Task: estimate the DFT (LDA) result for the copper tin oxide CuSnO2 (P4mm).
Answer: average DOS within approximately ±0.2 eV of the Fermi level 0.416 states/eV per atom and average band velocity magnitude at EF 3.527 10⁵ m/s

Q: What does DFT-PBEsol give for W incorporated on the Nb sublattice in tantalum niobium nitride TaNbN (P3m1) (sublattice concentration 1/9)?
A: The lattice parameter a is 3.093 Å, the c-axis lattice parameter is 4.792 Å, the average of the 3 shortest interatomic distances from the doping site is 2.157 Å and the volume change per atom is -0.615 %.

Q: What does DFT-PBEsol give for Ga3AsP2O12 (C2)?
A: The orientationally averaged electronic relative permittivity εr,∞ is 2.871 and the orientationally averaged refractive index in the long-wavelength limit is 1.694.

Q: What does DFT-PBEsol give for TaSi4C5 (P3m1)?
A: The average DOS within approximately ±0.4 eV of the Fermi level is 0.223 states/eV per atom.

Q: What does DFT-PBEsol give for the VTiCN (11-20) surface (R3m) (5.9-Å-thick slab)?
A: The theoretical VBM–CBM gap is 0.0 eV.

Q: What does PET-MAD-S 1.6 (machine-learned potential) give for the titanium niobium silicide TiNbSi4 (Amm2)?
A: The atomic volume is 14 A^3/atom.

Q: What does DFT-PBEsol give for a neutral Ni antisite on the Cu site in Ni-Ag-Cu-Sn compound Ni4AgCuSn2 (R-3m) (vs. pure elements, 32 atoms/cell)?
A: The E_form is 0.1 eV.

When bulk SnSe2 (CdI2 type, P-3m1) is measured, the smallest direct gap is 1.97 eV (single crystal, 77 K, allowed direct transitions, optical absorption edge).
Q: What does HSE06@PBE give for the tin diselenide (110) surface (I-42d) (13.4-Å-thick slab)?
A: The theoretical Eg (direct) is 2.061 eV.

Task: estimate the DFT-PBEsol result for the neutral Li vacancy (4-fold site) in α-LiH2N (supercell of 32 atoms).
Answer: average outward movement of the atoms coordinating the defect site 0.131 Å and largest host-atom relaxation distance 0.415 Å

Q: What does DFT-PBE give for Ag incorporated on the Pb sublattice in strontium lead titanium oxide SrPbTi2O6 (I4mm) (sublattice concentration 1/4)?
A: The substitutional energy is 3.3 eV.

Task: estimate the DFT (LDA) result for the Cr2SbTe (11-20) surface (P-6m2) (6.0-Å-thick slab).
Answer: work function φ 4.5 eV

Task: estimate the DFT-PBE result for the (010) surface of cobalt palladium silicide CoPdSi2 (P21/m) (4.9-Å-thick slab).
Answer: average DOS within approximately ±0.2 eV of the Fermi level 0.569 states/eV per atom

Q: What does PET-OMat-S (machine-learned potential) give for Ni incorporated on the Ir sublattice in tantalum iridium silicide TaIrSi (Pnma) (sublattice concentration 1/8)?
A: The substitutional energy is 0.4 eV.

Q: What does DFT (LDA) give for NiAs-type SnCu?
A: The average DOS within approximately ±0.4 eV of the Fermi level is 0.303 states/eV per atom.

Task: estimate the DFT (LDA) result for the PbSnSSe (11-20) surface (R3m) (6.4-Å-thick slab).
Answer: VBM depth below vacuum 4.4 eV

Q: What does RPBE give for the (100) surface of yttrium scandium indium nitride YSc2InN4 (I4/mmm) (11.6-Å-thick slab)?
A: The electron affinity (EA) is 2.4 eV.